First-principles data

crystal & system & functional & remark & result \\
\hline
Al2O3-covered Si(001) & Al atom (bonded to 4 O at 1.72 to 1.95 Å; 3.6 Å from the defect's centre; 3.0 Å into the amorphous Al2O3 from the interface) at a Si dangling bond (backed by two Si and one O) (charge +1; 0.1 Å into the Si from the interface) in a stack & HSE06 ΔSCF & atoms' shifts narrowly missed their lab check; one small model of the interface; the frozen core made Al's shifts 12% off in test molecules & Al 2p core-electron binding energy shift (ΔCEBE), zeroed at the interior average of the amorphous Al2O3 film without the defect 0.90 eV \\
amorphous Al2O3 on an amorphous In3GaZn2O8 substrate & Al atom (bonded to 1 F at 1.73 Å and 3 O at 1.77 to 1.80 Å; bonded to the added F; 1.3 Å into the amorphous Al2O3 from the interface) at an O vacancy with added H and F (charge +2; 1.5 Å into the amorphous Al2O3 from the interface) in a stack & HSE06 ΔSCF & atoms' shifts narrowly missed their lab check; one small model of the interface; includes a wider rearrangement of the stack; the frozen core made Al's shifts 12% off in test molecules & ΔE_B(Al 2p) relative to the same atom in the defect-free system 0.78 eV \\
Al2O3/Al0.25Ga0.75N(0001) & Al atom (bonded to 5 O at 1.78 to 1.89 Å; 1.7 Å from the defect's centre; 4.2 Å into the amorphous Al2O3 from the interface at the Ga face (0001) of Al0.25Ga0.75N) at an O vacancy (charge +2; 2.7 Å into the amorphous Al2O3 from the interface at the Ga face (0001) of Al0.25Ga0.75N) in a stack & r²SCAN ΔSCF on HSE06 geometries & atoms' shifts narrowly missed their lab check; one small model of the interface; the glass has partly ordered; the frozen core made Al's shifts 12% off in test molecules; includes this model's interface dipole & E_B(Al 2p) − ⟨E_B⟩(Al 2p inside defect-free Al0.25Ga0.75N) 2.10 eV \\